First-principles data

crystal, case, method, electron affinity χ [eV]
Mg1 O1, isolated sheet, PBE+D3, 2.0